DFT results

Q: What does r2SCAN give for TaWMo3 (space group Cm) (-2.4% biaxial strain in the (001) plane)?
A: The distance from Ta to its farthest first-shell neighbor is 2.844 Å and the lattice strain Δd/d0 of the (001) planes is 2.786 %.

Task: estimate the r2SCAN result for GaKCs2F6 (space group Fm-3m) (+1% uniaxial strain along [001]).
Answer: me* 0.48 m_0